Computed values

amorphous In-Ga-Zn oxide (In:Ga:Zn = 3:2:1), O atom (bonded to 1 In, 1 Ga and 1 Zn at 1.91 to 2.09 Å), defect-free, quenched sample 5 by r2SCAN meta-GGA (remark: such values missed their lab check; a learned potential made the glass) -> C_Q(¹⁷O) 3.57 MHz, EFG tensor asymmetry 0.71
bilayer of GaSe-type GaInSe2 (Se-Ga-In-Se from the bottom) in AbbA CbbC stacking, site letters run upward through the stack, cations lowercase and anions uppercase by rev-vdW-DF2 (remark: not checked against measurements) -> computed energy band gap 0.90 eV
hydroxylated α-Al2O3(1-102), with 4.1 terminal OH and 4.1 bridging OH per nm², after adsorbing 1.6 HF per nm², 1.22 nm² slab cell by r²SCAN+rVV10 (remark: the starting surface has a lower form) -> initial mean Bader charge of surface Al later bonded to 1 added F 2.60 e, mean atoms-in-molecules (AIM) Bader charge after the modification for surface Al having 1 added F in its coordination shell 2.61 e, d$_{bb}$(Al–O), mean over intact back bonds, before modification, surface Al bonded to 1 added F 1.969 angstrom, ⟨d(Al–O)⟩ of the intact back bonds after modification for surface Al bonded to 1 of the added F atoms 1.934 angstrom
6-layer stack of BN in Ab Bc Ca Bc Ca Ab stacking, site letters run upward through the stack, cations lowercase and anions uppercase by rev-vdW-DF2 (remark: not checked against measurements) -> electrostatic potential offset of layer 2 relative to layer 1 (averaged over each layer's atoms, layers labelled from the bottom) 163.0 mV, electrostatic potential offset of layer 3 relative to layer 2 (averaged over each layer's atoms, layers labelled from the bottom) 137.3 mV, electrostatic potential offset of layer 4 relative to layer 3 (averaged over each layer's atoms, layers labelled from the bottom) -130.8 mV, electrostatic potential offset of layer 5 relative to layer 4 (averaged over each layer's atoms, layers labelled from the bottom) 134.7 mV, electrostatic potential offset of layer 6 relative to layer 5 (averaged over each layer's atoms, layers labelled from the bottom) 107.9 mV
CO$_{2}$ adsorbed on the ZrAl$_{3}$(110) surface, D0₂₃ structure, Al-terminated by detailed balance with unit sticking on r²SCAN+rVV10//rev-vdW-DF2 (remark: the same calculation in rev-vdW-DF2 missed its lab check on binding energies) -> log₁₀ of the desorption rate coefficient in s⁻¹ at 200 °C 5.3, log₁₀ of the desorption rate coefficient in s⁻¹ at 300 °C 7.2, log₁₀ of the desorption rate coefficient in s⁻¹ at 400 °C 8.5
α-cristobalite SiO$_{2}$(101) slab bearing 4.9 single silanols (≡Si-OH) per square nanometer of surface, band of the antisymmetric Si-C stretch of CH3 bonded to Si (mixed with the motion of the slab's own bonds; rock of CH3 bonded to Si; 2 modes per cell) at the reacting site before the step O-SiMe3* + HfCl4 → O-HfCl3* + SiMe3Cl (earlier: SiMe3(NMe2) binds at O-H and loses NMe2 as HNMe2), 1.6 nm² per periodic cell by DFT (PBEsol) (remark: not checked against measurements; less sure, as it couples to atoms that were held; rough, from few k-points) -> in-plane infrared intensity I$_{x}$ + I$_{y}$ per cell 260 km/mol
monoclinic HfO$_{2}$ (P2$_{1}$/c, No. 14), hafnium–oxygen divacancy, O site with 3 Hf ligands, mean bond length 2.08 Å, net spin moment 1 μB when the charge is -1 and 0 μB when it is -2 by HSE06 + one-dimensional multiphonon theory (remark: one charge is never the lowest (negative U); the carrier changes its orbital on the way; the host also self-traps holes; from an extrapolated curve; near or past the s-wave limit, so it only shows fast capture; such values missed their lab check badly, and real capture can be far faster) -> σ$_{p}$ (direct multiphonon, 300 K, q = -2) 3.3e-13 cm², σ$_{p}$ (direct multiphonon, 150 K, q = -2) 7.3e-13 cm², σ$_{p}$ (direct multiphonon, 450 K, q = -2) 2e-13 cm², direct multiphonon hole capture coefficient at room temperature for the defect in charge state -2 2.2e-06 cm³/s, local Arrhenius activation energy of the cross-section for capturing a hole at charge -2, near 300 K -0.03 eV
amorphous oxide of Ga and Zn in the atomic ratio 1:1, Ga atom (bonded to 4 O; 3.36 Å from the defect) at an O vacancy (charge +2; the missing O was bonded to 4 Zn; nearest metals Zn at 2.3 Å, Zn at 2.5 Å, Zn at 2.7 Å, Zn at 2.7 Å and Ga at 3.3 Å) by r2SCAN meta-GGA (remark: not checked against measurements; a learned potential made the glass; without the cell's charged background, about 0.2 eV higher per unit of positive charge; with the core hole its sign may differ) -> initial-state contribution to the Ga 1s binding energy shift from the average over Ga atoms in the defect-free film -0.12 eV, initial-state Ga 1s core-level binding energy shift relative to the same atom in the defect-free structure -0.14 eV
bare GaN(10$\bar{1}$0), band of the antisymmetric C-H stretch of CH3 bonded to N (the 2nd highest in wavenumber of 3 such; 12 modes per cell) at the reacting site after the step Hf(NMe2)4 → Hf(NMe2)3* + NMe2*, 1.0 nm² per periodic cell by r²SCAN+rVV10 (remark: the product may have lower forms) -> lowest harmonic normal-mode frequency within the band 2987 1/cm, max. harmonic freq. in the band 3073 1/cm, harmonic wavenumber ν̃ probed by a surface-normal electric field 3016 1/cm, harmonic wavenumber for an electric field parallel to the surface 3003 1/cm
N_i below the Mo/Si-terminated tetragonal MoSi$_{2}$(110) surface (subsurface interstitial), N in its lowest-energy position at 2.15–4.3 Å depth, 1.9 atoms nm⁻² by RPBE on rescaled rev-vdW-DF2 geometries (remark: the same calculation in rev-vdW-DF2 missed its lab check on pure metals) -> reaction energy ΔE for NH$_{3}$(g) → absorbed N + 3/2 H$_{2}$(g) (ΔE < 0 exothermic) 3.83 eV, energy referenced to nitrogen adsorbed on the surface 3.86 eV
the reaction Rh(MeCp)(chd)(g) + 12 HCOOH(g) → Rh(s) + C6H6(g) + 18 CO(g) + 21/2 H2(g) + 6 H2O(g), chd: 1,3-cyclohexadiene by rev-vdW-DF2 (remark: this method missed its lab check, putting depositions too far uphill) -> ΔE$_{elec}$ of reaction 19.20 eV, Δ$_{r}$G at 200 °C, p$_{i}$ = 1 bar for every gas 0.84 eV, Δ$_{r}$G at 300 °C, p$_{i}$ = 1 bar for every gas -2.33 eV, Δ$_{r}$G at 400 °C, p$_{i}$ = 1 bar for every gas -5.51 eV
Ge (Fd$\bar{3}$m, No. 227), ordered alloy with Se substituting for 1 of 16 Ge atoms, Ge$_{15}$Se (F$\bar{4}$3m), uncharged cell, pure shear stress on (111) along [11$\bar{2}$], other stresses zero by RPBE (remark: not checked against measurements; earlier instabilities weren't tested) -> ideal shear strength (first maximum of the true stress) 3.73 GPa, engineering shear strain γ at the ideal shear strength 31.5 %, change in ideal shear strength relative to the pure host -24.5 %
amorphous oxide of In and Ga in the atomic ratio 2:1, O atom (bonded to 2 In and 1 Ga; 2.72 Å from the defect) at an O vacancy holding two H (charge +2; as one H on metal and a hydroxyl; the missing O was bonded to 2 In and 2 Ga; nearest metals Ga at 1.8 Å, Ga at 1.9 Å, In at 2.7 Å, In at 3.2 Å and Ga at 3.5 Å) by r2SCAN meta-GGA (remark: such values missed their lab check; a learned potential made the glass; includes a lasting rearrangement of the glass) -> C_Q(¹⁷O) 5.29 MHz, EFG tensor asymmetry 0.47
amorphous ZrO2 on amorphous Al2O3, Zr atom (bonded to 6 O at 1.94 to 2.37 Å; 2.1 Å from the defect's centre; 0.4 Å into the amorphous ZrO2 from the interface) at an O vacancy (charge +2; 0.5 Å into the amorphous Al2O3 from the interface) in a stack by HSE06 ΔSCF (remark: atoms' shifts narrowly missed their lab check; one small model of the interface; includes a wider rearrangement of the stack; not converged with the cell's size) -> E$_{B}$(Zr 3d, with defect) − E$_{B}$(Zr 3d, same atom without defect) 0.41 eV
the aqueous cleavage of the Hf-O bond of HfF3-OHf(OH)3 (a cluster model of HfO2) by HF with H3O⁺, 3 further explicit waters, etchant at 1 mol/L, its parts already together, a path on which the metal first binds the new group by ωB97M-V/SMD//B3LYP-D4 (remark: this method missed its lab check; a structure keeps a stray imaginary mode; includes the metal's uptake of water; the metal may hold too few waters; forms with a further bridge, which can be much lower, were left out) -> E$_{el}$(reactant complex) − E$_{el}$(separated reactants) -246.5 kJ/mol
In-substituted m-phase ZrO$_{2}$ (P21/c) with an In cation fraction of 6.25% and a compensating O-vacancy fraction of 1.56%, polar-phase (001) in-plane lattice, ε$_{∥}$ = -2%, this phase in its lowest-energy epitaxial orientation, single quasirandom Zr$_{30}$In$_{2}$O$_{63}$ supercell by DFT-LDA (remark: not checked against measurements) -> energy difference from the polar Pca2_1 film, E − E$_{film}$(Pca2_1) -25.8 meV per formula unit
Si-substituted 2H-MoTe$_{2}$ (P63/mmc, 2.08% of Te replaced, N_Si = 5.4×10²⁰ cm⁻³), neutral dopants periodically arranged in the layered bulk, cell fixed to the undoped r2SCAN+rVV10 one, spin-orbit interaction omitted by TASK on r²SCAN+rVV10 geometries (remark: not checked against measurements) -> computed E$_{g}$(doped) − E$_{g}$(undoped), taken between host-like band edges 0.012 eV
hydroxylated anatase TiO2(001), with 4.7 terminal OH per nm², reaction O-H* + SiH3(NiPr2) → O-SiH3* + HNiPr2 (first ligand exchange), 1.28 nm² cell by r²SCAN+rVV10 -> zero-point energy correction to the adsorption energy before reaction 0.00 eV, ZPE correction to the reaction energy, separated reactants → separated products 0.05 eV
aqueous [TeF$_{3}$(OH)$_{2}$]⁻ ion, square pyramidal, singlet by ωB97M-V/SMD//B3LYP-D4 with 12 explicit outer waters -> sum of IAO charges on the outer-shell water molecules -0.22 e
hydrogenated amorphous SiC with 42 atomic percent hydrogen (simulated as Si$_{40}$C$_{44}$H$_{60}$), reaction Si-C + CH3OH → Si-OCH3 + H-C of one molecule with one Si-C bond, local environment of one typical 1.86 Å bond: 1 H and 3 C around the attacked Si, 4 Si around the leaving C, whose remaining bonds make 95°, 104° and 109° with that bond by transition-state theory on r²SCAN+rVV10 (remark: not checked against measurements; the glass is a bond-switching model; no tunnelling or back reaction) -> decadic logarithm of the kinetic prefactor in s⁻¹ with the zero-point vibrational term at 900 °C 13.2
near-interface V_Mo in a-SiO$_{2}$/1L MoS$_{2}$, 3.1 Å inside the 1L-MoS$_{2}$ from interface 2, site with 6 bonds to S by HSE06+D3(BJ) (remark: one site in one model; includes a wider rearrangement of the stack; the carrier is trapped on other atoms nearby; not converged with the cell's size; this method missed its lab check) -> vertical +1 → 0 transition level above the valence band maximum of monolayer MoS$_{2}$ 0.52 eV, E$_{relax}$ after vertical transition (+1 → 0) 0.27 eV, vertical 0 → +1 transition level above the valence band maximum of monolayer MoS$_{2}$ -0.01 eV, E$_{relax}$ after vertical transition (0 → +1) 0.26 eV, ΔQ (+1/0) 3.1 amu^½ Å
Sr-Ta co-doped m-Hf$_{0.5}$Zr$_{0.5}$O$_{2}$ (P21/c), 3.12 cat% Sr and 6.25 cat% Ta, zero pressure, one Zr$_{15}$Hf$_{14}$Ta$_{2}$SrO$_{64}$ SQS by DFT-LDA (remark: not checked against measurements) -> smallest pseudocubic lattice constant 5.071 angstrom, second-longest pseudocubic lattice parameter 5.170 angstrom, long-axis lattice parameter of the pseudocubic cell 5.226 angstrom
Zn-on-Al substitutional defect near the amorphous Al$_{2}$O$_{3}$/amorphous In$_{3}$GaZn$_{2}$O$_{8}$ heterointerface, distance to interface 1 = 0.3 Å, in a-In$_{3}$GaZn$_{2}$O$_{8}$, O coordination number 5 by HISS (remark: one site in one model; a metastable level in HSE06; the same calculation in HSE06 missed its lab check) -> E$_{t}$ − E$_{v}$ (0/-1), a-In$_{3}$GaZn$_{2}$O$_{8}$ 1.56 eV
reaction Ir(C2H4)2(Cp)* → Ir(C2H4)2* + (Cp)* on Ir(211) precovered with 5.5 H per nm², slab cell with a surface area of 1.82 nm² by harmonic transition-state theory on r²SCAN+rVV10//rev-vdW-DF2 (remark: the same calculation in rev-vdW-DF2 missed its lab check on clean surfaces' barriers; the barrier may be far too high, as the path may not begin at the reactant's lowest pose; may be too fast, as any rise to the separated fragments isn't counted) -> log10 of the reactive sticking probability at 300 °C, assuming no blocking by the layer 0.0
amorphous Ga$_{2}$O$_{3}$, Ga atom (bonded to 4 O; 3.38 Å from the defect) at an O vacancy (charge 0; the missing O was bonded to 3 Ga; nearest metals Ga at 1.5 Å, Ga at 1.6 Å, Ga at 2.1 Å, Ga at 3.2 Å and Ga at 3.4 Å) by r2SCAN meta-GGA (remark: not checked against measurements; a learned potential made the glass; with the core hole its sign may differ) -> initial-state contribution to the Ga 1s binding energy shift from the average over Ga atoms in the defect-free film 0.40 eV, initial-state Ga 1s core-level binding energy shift relative to the same atom in the defect-free structure 0.23 eV
amorphous In-Zn oxide (In:Zn = 1:5), Zn atom (neighbours O at 1.93, 1.98, 2.00 and 2.06 Å; nearest metal Zn at 2.76 Å), defect-free, quenched sample 5 by HSE06 ΔSCF on r²SCAN geometries (remark: not checked against measurements; a learned potential made the glass) -> E$_{B}$(Zn 2p) − ⟨E$_{B}$(Zn 2p, defect-free film)⟩ -0.09 eV
Mo3Al (Pm-3n), Mn on Mo's site, rich limits set by the pure elements or spontaneous vacancies, ignoring other compounds by r2SCAN meta-GGA (remark: not checked against measurements) -> defect formation energy of dissolved Mn, Mo-rich chemical potentials, bulk Mn reference 0.69 eV, defect formation energy of dissolved Mn, Al-rich chemical potentials, bulk Mn reference 0.35 eV
(11$\bar{2}$0) 4H-SiC with a nitrided SiO$_{2}$ dielectric, interstitial H (charge +1; 3.3 Å into the 4H-SiC from the interface; nearest its centre are H at 0.0 Å, C at 1.1 Å and Si at 1.8 Å) in a stack by PBEsol on HSE06 geometries (remark: atoms' shifts narrowly missed their lab check; one small model of the interface) -> initial-state C 1s core-electron binding energy shift (ΔCEBE) induced by the defect on one atom lying 3.2 Å from its centre, the lower in value of 2 classes at that radius 0.52 eV, defect-induced initial-state C 1s binding-energy shift for one atom 3.2 Å from the defect center (higher-valued of 2 site types at that distance) 0.59 eV, initial-state C 1s binding energy shift due to the defect, for a single atom 3.3 Å from the defect centre 0.41 eV
the gas-phase oxidative addition RuCl2(CO)2 + H2O → RuH(OH)Cl2(CO)2 by ωB97X-D3(BJ) -> entropy change of the reaction at 298 K and 1 bar -148.7 J/(mol K), ΣZPE(products) − ΣZPE(reactants) 4.6 kJ/mol
Ta (Im$\bar{3}$m, No. 229), kink in the [001]-oriented step on the (110) surface, kinked (14 7 $\bar{1}$) surface without reconstruction, kink separation 11.5 Å, terraces of width 7.0 Å, 7-coordinate tantalum atom counting bonds up to 3.41 Å by DFT (PBEsol) -> atomic shift from the bulk-truncated position perpendicular to the vicinal plane (positive toward the vacuum) -0.30 angstrom, average bond length change relative to bulk -4.8 %, ε$_{d}$ − E$_{F}$ (occupied states only) -1.53 eV
NH$_{2}$/H-terminated AlN(10$\bar{1}$0) (one NH$_{2}$ per surface Al, one H per surface N), reaction N-AlH2(NMe3)* + NH3 → N-AlH(NH2)(NMe3)* + H2 (co-reactant's ligand exchange; following N-H* + AlH3(NMe3) → N-AlH2(NMe3)* + H2; the grafted Al is bonded to one N and two NH2 of the surface), A$_{cell}$ = 0.93 nm² by r²SCAN+rVV10 (remark: not checked against measurements) -> reactant E$_{ad}$ (negative for exothermic adsorption) -0.48 eV, reaction energy from isolated reactants to adsorbed products (before desorption) -0.77 eV
a single Pb adatom on bare β-Mo2N(001) by transition-state theory on rev-vdW-DF2 (remark: the same calculation in r2SCAN+rVV10 missed its lab check on barriers) -> rate constant k$_{hop}$(25 °C) per path, easiest direction 0.052 s⁻¹, rate constant k$_{hop}$(100 °C) per path, easiest direction 29 s⁻¹, rate constant k$_{hop}$(250 °C) per path, easiest direction 38000 s⁻¹, rate constant k$_{hop}$(400 °C) per path, easiest direction 2e+06 s⁻¹